Calculated properties

LDA run on HfO₂:Sc (6.25 cat%) in the monoclinic P21/c phase with compensating V_O on 1.56% of sites, coherent with the (001) plane of the polar phase at -1% biaxial strain, in its own most stable orientation, one SQS supercell (Hf₃₀Sc₂O₆₃) (remark: not checked against measurements) finished: ⟨ε^S⟩, static relative permittivity = 16.8, static ε^S33 in the film frame, long axis along the normal and twofold axis in the plane = 14.4, tr(ε∞)/3 = 4.97, lowest eigenvalue of the clamped static dielectric tensor = 14.1, second-largest principal static permittivity at constant strain = 17.7, ε_max^S (static, largest principal value) = 18.5